| Formula | Symmetry | System | Theory | Isotropic ¹⁴N hyperfine coupling a [MHz] | Axial ¹⁴N hyperfine coupling b (A∥ = a + 2b) [MHz] | Quadrupole coupling eQVzz/h of ¹⁴N [MHz] | Net spin on the atom (in its Voronoi cell) [electrons] |
|---|---|---|---|---|---|---|---|
| h-BN | P63/mmc | C on N's site next to a vacancy of N, at the measured lattice, charge +1, spin 1/2, about Cs symmetry, nucleus: N with 3 B at 1.41 to 1.49 Å, 2.5 Å from the atom with the most spin | PBEsol on HSE06 geometries | 0.95 | 3.32 | -0.81 | 0.063 |